Compound, Space group, System, Theory, Remark, Result
PdNiSi2, #11, "(001) facet, 17.5 Å film", LDA, doubtful: it includes the strain energy of another functional's geometry, surface energy 2.15 J/m2
Ga2GeSiO7, #8, "(010) facet, 12.4 Å film", HSE06@PBE, -, ionization energy 8.97 eV
TaWN2, Pmm2, "neutral Ta vacancy, 32-atom cell, from the pure elements", r2SCAN+rVV10, doubtful: it includes the strain energy of another functional's geometry, defect formation energy 0.02 eV
VNiSi, #216, "(110) facet, 5.8 Å film", WC, -, largest spin moment on one atom 0.941 μB